With LAK on r2SCAN geometries, we obtain for an O atom (bonded to 2 In, 1 Ga and 1 Zn at 1.86 to 2.41 Å) in amorphous 4:2:3 indium-gallium-zinc oxide (defect-free, melt-quenched sample 6) (remark: such values missed their lab check; a learned potential made the glass) a ¹⁷O quadrupolar coupling constant C_Q of 1.54 MHz.

Calculations on an O atom (bonded to 4 In at 2.08 to 2.49 Å) in amorphous In-Zn-O with In:Zn = 1:1 (defect-free, melt-quenched sample 1) with LAK on r2SCAN geometries (remark: such values missed their lab check; a learned potential made the glass) yield a ¹⁷O quadrupolar coupling constant C_Q of 2.42 MHz.

With HSE06 on r2SCAN geometries, we obtain for an O atom (bonded to 2 Ga and 1 Zn; 2.97 Å from the defect) at an O vacancy holding one H (charge -1; as H on metal; the missing O was bonded to 2 Ga and 2 Zn; nearest metals Zn at 1.3 Å, Zn at 1.6 Å, Ga at 2.3 Å, In at 2.8 Å and Ga at 3.2 Å) in amorphous InGaZnO4 (cooled at 3 K/ps) (remark: such values missed their lab check; a learned potential made the glass; it may ionize in a larger cell; metals trap two of the electrons, and in HSE06 such forms are almost never as stable as charge +1) a ¹⁷O quadrupolar coupling constant C_Q of 4.00 MHz.

Calculations on an O atom (bonded to 4 In; 2.85 Å from the defect) at an O vacancy holding one H (charge +1; as H on metal; the missing O was bonded to 2 In, 1 Ga and 1 Zn; nearest metals Zn at 2.0 Å, In at 2.1 Å, Ga at 2.3 Å, In at 2.5 Å and Zn at 3.2 Å) in amorphous 3:1:2 indium-gallium-zinc oxide with HSE06 on r2SCAN geometries (remark: such values missed their lab check; a learned potential made the glass; the sign means little, as η is near 1) yield a ¹⁷O quadrupolar coupling constant C_Q of 2.84 MHz.

Calculations on an O atom (bonded to 1 In and 3 Zn; 3.25 Å from the defect) at an O vacancy (charge +2; the missing O was bonded to 1 In, 1 Ga and 2 Zn; nearest metals Zn at 1.8 Å, In at 2.3 Å, Zn at 2.5 Å, Zn at 3.0 Å and Ga at 3.1 Å) in amorphous 1:1:2 indium-gallium-zinc oxide with r²SCAN (remark: such values missed their lab check; a learned potential made the glass; includes a lasting rearrangement of the glass) yield a ¹⁷O quadrupolar coupling constant C_Q of 5.25 MHz and a quadrupolar asymmetry parameter ηQ of 0.16.

Calculations on an O atom (neighbours Ga at 1.90 Å (which has 5 O), In at 2.06 Å (4 O), In at 2.18 Å (6 O); 2.57 Å from the defect) at interstitial H (charge -1; as H on metal; nearest metals Zn at 1.7 Å, In at 2.0 Å, Zn at 3.0 Å, In at 3.0 Å and Zn at 3.5 Å) in amorphous 2:1:3 indium-gallium-zinc oxide with HSE06 on r2SCAN geometries (remark: such values missed their lab check; a learned potential made the glass; usually not the lowest form at this charge) yield a ¹⁷O quadrupolar coupling constant C_Q of 5.08 MHz and a quadrupolar asymmetry parameter ηQ of 0.64.

Calculations on an O atom (bonded to 3 In and 1 Ga; 3.86 Å from the defect) at an O vacancy holding one H (charge +1; as H on metal; the missing O was bonded to 4 In; nearest metals In at 2.0 Å, In at 2.3 Å, In at 2.6 Å, In at 2.6 Å and In at 3.5 Å) in amorphous 4:1:1 indium-gallium-zinc oxide with HSE06 on r2SCAN geometries (remark: such values missed their lab check; a learned potential made the glass) yield a ¹⁷O quadrupolar coupling constant C_Q of -2.00 MHz.

Calculations on an O atom (bonded to 2 In and 2 Ga; 3.93 Å from the defect) at interstitial H (charge -1; as a hydroxyl; nearest metals In at 2.5 Å, In at 2.7 Å, In at 2.7 Å, In at 2.7 Å and In at 2.8 Å) in amorphous In-Ga oxide (In:Ga = 3:1) with LAK on r2SCAN geometries (remark: such values missed their lab check; a learned potential made the glass; it may ionize in a larger cell; metals trap two of the electrons, and in HSE06 such forms are almost never as stable as charge +1) yield a ¹⁷O quadrupolar coupling constant C_Q of 2.59 MHz.

Calculations on an O atom (bonded to 3 In and 1 Zn; to 2 In and 2 Zn without the defect; 2.60 Å from the defect) at interstitial H (charge +1; as a hydroxyl; nearest metals Zn at 2.4 Å, In at 2.6 Å, Zn at 2.6 Å, Ga at 2.7 Å and In at 2.8 Å) in amorphous 2:1:1 indium-gallium-zinc oxide with r²SCAN (remark: such values missed their lab check; a learned potential made the glass; includes a lasting rearrangement of the glass; the sign means little, as η is near 1) yield a ¹⁷O quadrupolar coupling constant C_Q of -2.81 MHz and a quadrupolar asymmetry parameter ηQ of 0.93.

With HSE06 on r2SCAN geometries, we obtain for an O atom (bonded to 2 Ga and 1 Zn; 3.53 Å from the defect) at interstitial H (charge +1; as a hydroxyl; nearest metals Ga at 2.4 Å, In at 2.7 Å, In at 2.7 Å, Ga at 3.0 Å and Zn at 3.3 Å) in amorphous 1:3:2 indium-gallium-zinc oxide (remark: such values missed their lab check; a learned potential made the glass) a ¹⁷O quadrupolar coupling constant C_Q of 5.95 MHz.

With r2SCAN with semicore states, we obtain for an O atom (bonded to 4 Ga at 1.83 to 2.24 Å) in amorphous-phase Ga₂O₃ (defect-free, melt-quenched sample 3) (remark: such values missed their lab check; a learned potential made the glass) a ¹⁷O quadrupolar coupling constant C_Q of -4.22 MHz.

With r2SCAN with semicore states, we obtain for an O atom (bonded to 2 In and 1 Ga at 1.83 to 2.15 Å) in amorphous In-Ga-O with In:Ga = 1:1 (defect-free, melt-quenched sample 3) (remark: such values missed their lab check; a learned potential made the glass) a ¹⁷O quadrupolar coupling constant C_Q of 4.71 MHz.